formula & space group & system & functional & remark & result \\
\hline
ZnInGaO₄ & R3m & P dopant on a Ga site (PGa), ordered structure, charge state +2, phonon-carrier scattering neglected, directionally averaged & HSE06 (partly with r2SCAN force constants) + T-matrix and Boltzmann transport & the same calculation in r2SCAN missed its lab check on dopants that give free carriers; the defect's scattering is probably a little low; the real, disordered material conducts heat much less well & threshold defect concentration (lowering the lattice thermal conductivity at 300 K by 10%) 5.3e+19 cm⁻³ \\
cation-codoped polar orthorhombic HfO₂ containing Al (6.25% of cation sites) and Ta (6.25% of cation sites) & - & (001) film with ε_xx = ε_yy = 0% in the film plane, one quasirandom Hf₂₈Al₂Ta₂O₆₄ supercell, monodomain, index 1 for the long axis, index 3 for the polarization direction relative to fluorite & GGA-PBEsol & not checked against measurements & elastic constant C44 86 GPa; elastic constant C55 78 GPa; elastic constant C66 120 GPa \\
formation of cyclo[C(CH₂CH₃)(SiI₂)CHCHCHCH]* and I* from cyclo[C(CH₂CH₃)(SiI₃)CHCHCHCH]* on the NiSi(111) facet with Ni/Si termination & - & - & optB88-vdW//rev-vdW-DF2 & the same calculation in rev-vdW-DF2 missed its lab check; the barrier may be too low, as DFT didn't follow the whole path & activation barrier from the adsorbed reactant 0.50 eV; energy of the transition state relative to the gas-phase reactant -1.36 eV \\
HNMe2 adsorbed on amorphous SiO2 with 4.1 F per nm² & - & undissociated, 0.69 molecules/nm² & ωB97M-V//r2SCAN+rVV10 & not checked against measurements; one small patch, and a learned potential made the glass; the surface is metastable, as it has a lower form & adsorption energy (negative if bound) -0.78 eV \\
gas-phase reaction MoOF4 + Si(OH)(NH2)3 → MoO(OSi(NH2)3)F3 + HF & - & second reactant: a molecular model of a silanol on nitride; surface modeled: silicon nitride & transition-state theory with Eckart tunneling on ωB97M-V//ωB97X-D3(BJ) & not checked against measurements & log10 of the reaction probability per collision (100 °C, high-pressure limit) -5.8; log10 of the reaction probability per collision (200 °C, high-pressure limit) -5.9; log10 of the reaction probability per collision (300 °C, high-pressure limit) -6.0; log10 of the reaction probability per collision (400 °C, high-pressure limit) -6.0 \\
dissociation of CH₃NH₂* into CH₃NH* and H* on Si-terminated hexagonal MoSi₂(101̄1) & - & - & rev-vdW-DF2 & this method missed its lab check & activation barrier from the adsorbed reactant 0.94 eV; energy of the transition state relative to the gas-phase reactant -0.35 eV \\
the reaction Ru(EtCp)(dmpd)* + O* → Ru(cyclo[C(CHCH3)CHCHCHCH])(dmpd)* + OH* on Ru(0001) & - & dmpd: 2,4-dimethylpentadienyl & harmonic transition-state theory on rev-vdW-DF2 & this method missed its lab check on barriers; an adsorbed state has a lower form, perhaps behind a barrier; no saddle, and the path may rise further & log10 of the forward rate constant in s⁻¹ (200 °C, per site at unit coverages) -1.2; log10 of the forward rate constant in s⁻¹ (300 °C, per site at unit coverages) 1.2; log10 of the forward rate constant in s⁻¹ (400 °C, per site at unit coverages) 2.9 \\
a free-standing (111) film of 5 cation layers cut from cubic P-43m HfO2 & - & in-plane lattice relaxed, with areas as cut, bare, held to its symmetry & r2SCAN+rVV10 & not checked against measurements; keeps its phase only while its symmetry is held & spacing between cation layers 1 and 2 (counted from the face with the higher vacuum level) 3.000 Å; spacing between cation layers 2 and 3 (counted from the face with the higher vacuum level) 3.067 Å; spacing between cation layers 3 and 4 (counted from the face with the higher vacuum level) 3.076 Å; spacing between cation layers 4 and 5 (counted from the face with the higher vacuum level) 3.070 Å \\
bare W(110) surface & - & reaction [CH3O3S]* + HfCp(NMe2)3 → NMe2* + [CH3O3S]Hf(C5H5)(NMe2)2* (HfCp(NMe2)3 = (cyclopentadienyl)tris(dimethylamido)hafnium) at a full inhibitor layer of methanesulfonic acid (bound by MeSO3H → CH3SO3* + ½ H2; 6.1 per nm²), less one molecule per cell,, A = 1.48 nm², P = 10 Pa & transition-state theory on rev-vdW-DF2//r2SCAN+rVV10 & not checked against measurements; a lower path may exist; from a constrained structure, not a true saddle; with estimated vibrations & log10 of the rate constant of the reaction from the adsorbed state in s⁻¹ (250 °C) -47.5 \\
the gas-phase protolysis TaCl5 + HN(CH3)2 → Ta(N(CH3)2)Cl4 + HCl & - & - & transition-state theory with Eckart tunneling on r2SCAN-D4//ωB97X-D3(BJ) & the same calculation in ωB97M-V missed its lab check on rates; the pair may be trapped as a complex & log10 of the rate constant in cm³ molecule⁻¹ s⁻¹ (100 °C, high-pressure limit) -19.0; log10 of the rate constant in cm³ molecule⁻¹ s⁻¹ (200 °C, high-pressure limit) -18.0; log10 of the rate constant in cm³ molecule⁻¹ s⁻¹ (300 °C, high-pressure limit) -17.3; log10 of the rate constant in cm³ molecule⁻¹ s⁻¹ (400 °C, high-pressure limit) -16.8 \\
amorphous Ga-Zn mixed oxide with a molar Ga-to-Zn ratio of 2:1 & - & O atom (neighbours Ga at 1.81 Å (which has 4 O), Ga at 1.85 Å (4 O), Ga at 2.17 Å (4 O); 2.59 Å from the defect) at an O vacancy holding one H (charge -1; as H on metal; the missing O was bonded to 3 Ga; nearest metals Ga at 1.4 Å, Ga at 1.6 Å, Ga at 2.2 Å, Ga at 3.4 Å and Zn at 3.4 Å) & HSE06 ΔSCF on r2SCAN geometries & not checked against measurements; a learned potential made the glass; metals trap two of the electrons, and in HSE06 such forms are almost never as stable as charge +1; without the cell's charged background, about 0.2 eV higher per unit of positive charge & core-level O 1s binding-energy shift (relative to its element's mean in the defect-free film) -0.18 eV \\
aqueous conversion of [Al(HO2)3(H2O)3] (octahedral, singlet, ligand bound by 3 O, protonated at O ×3) to [Al(HO2)3(H2O)2] (trigonal bipyramidal, singlet, ligand bound by 3 O, protonated at O ×3) & - & balanced by liquid water; ligand, in any protonation state: peroxide & ωB97M-V/SMD//B3LYP-D4 with no outer waters & not checked against measurements & standard Gibbs energy change at 25 °C -5.3 kJ/mol \\
Ne–Xe pair (neutral atoms, isolated) & - & vs. E_cm, classical scattering on the repulsive part of V(r), lowest state found & scalar-relativistic LDA & the same calculation in r2SCAN missed its lab check on noble gases' repulsion below 80 eV & momentum-transfer cross section (at 100 eV) 3.57 Å²; momentum-transfer cross section (at 300 eV) 2.14 Å²; momentum-transfer cross section (at 1000 eV) 1.06 Å²; momentum-transfer cross section (at 3000 eV) 0.492 Å² \\
atomic O on the bare (1̄11) surface of monoclinic ZrO₂ & - & θ = 0.75 nm⁻² & r2SCAN+rVV10 & - & shortest bond from adsorbate O to surface Zr 2.21 Å; shortest bond from adsorbate O to surface O 1.48 Å \\
gas-phase reaction ZrCl2(NMe2)2 → ZrCl2(NMe2) + NMe2 & - & - & PBE0-D3(BJ) & not checked against measurements & bond dissociation enthalpy at 298 K 359.2 kJ/mol; reaction entropy at 298 K and 1 bar 180 J/(mol K) \\
self-localized holes in the peroxide configuration (q = +2) in an amorphous In-Ga-O network with 2 In to every 1 Ga & - & on atoms within a few angstroms of one oxygen site at the valence band top, originally bonded to gallium at 1.86 and 1.87 Å and indium at 2.15 Å & r²SCAN & a learned potential made the glass; not checked against measurements, and a related check on crystals missed; a single hole may be bound too weakly; one site in one model; includes a lasting rearrangement of the glass & effective correlation energy U -0.36 eV \\
Ru(acac)2(CO)2 adsorbed on Al-terminated RuAl(100) & - & acac: acetylacetonate & r2SCAN+rVV10//rev-vdW-DF2 & the same calculation in rev-vdW-DF2 missed its lab check & adsorption energy (negative if bound) -3.89 eV; formation energy (against Ru(s), CH4(g), H2O(g) and H2(g)) 12.30 eV \\
MgO & - & Er dopant on a Mg site (ErMg), defect charge of +1 & GGA-PBEsol & - & distance from Er to O (the 6 nearest O) 2.17 Å; stretching force constant between Er and O (the 6 nearest O) 6.2 eV/Å² \\
the first intermediate in the aqueous cleavage of the Ge-O bond of Ge(OH)3-OGeH3 (a cluster model of GeO2) by HF with H3O⁺ & - & 3 further explicit waters, etchant at 1 mol/L, its parts already together, associative path; at this point: adduct & ωB97M-V/SMD//B3LYP-D4 & - & Ge-O Wiberg bond order (bond to the leaving group) 0.72; intrinsic atomic orbital charge on the central Ge 1.77 e; intrinsic atomic orbital charge on the leaving O -0.90 e; Ge-F Wiberg bond order (new bond) 0.49 \\
MgCp2 adsorbed on bare β-Ga2O3(010) & - & undissociated, 0.73 molecules/nm² & r2SCAN+rVV10 & not checked against measurements; partly dissociated, with a bond stretched by over 18%; the surface is metastable, as it has a lower form & adsorption energy (negative if bound) -3.30 eV \\
Ca substituting for Pb at the head-to-tail 90° (101) domain wall in tetragonal PbTiO₃ & - & q = 0, defect at (x, y, z) = (0, 0, 0) in the nonpolar parent cell, 1 defect/89 Å² of DW & r2SCAN+rVV10 & not checked against measurements; a lower bound & highest overall climb for the wall to pass the defect (easier direction) 0.133 eV; highest overall climb for the wall to pass the defect (harder direction) 0.135 eV; barrier for the same area of wall without the defect 0.043 eV \\
amorphous In-Zn mixed oxide with a molar In-to-Zn ratio of 1:1 & - & O atom (neighbours Zn at 2.00 Å (which has 4 O), Zn at 2.06 Å (5 O), In at 2.12 Å (6 O), In at 2.36 Å (6 O)), defect-free quenched configuration #1, spectral broadening 1 eV, measured ZnO peak used as the energy calibration standard & LAK with a full core hole on r2SCAN geometries & such values missed their lab check; a learned potential made the glass & onset of the O K-edge absorption (where the cross-section reaches 0.25 Mb) 531.80 eV; centroid of the O K-edge absorption (over 528 to 548 eV) 538.23 eV; peak energy of the O K-edge absorption (1st of 3 peaks) 534.1 eV; peak energy of the O K-edge absorption (2nd of 3 peaks) 536.4 eV; peak energy of the O K-edge absorption (3rd of 3 peaks) 544.7 eV \\
rhombohedral GeTe & - & H dopant on a Te site (HTe) & HSE06 & a further charge may be stable; a charge may not be stable; this method missed its lab check & highest stable charge 1 e; lowest stable charge -1 e \\
Ti₃O₅ & C2/m & - & rev-vdW-DF2 & not checked against measurements & harmonic enthalpy of formation at 298 K (from solid Ti and O2 gas at 1 bar) -3.124 eV/atom \\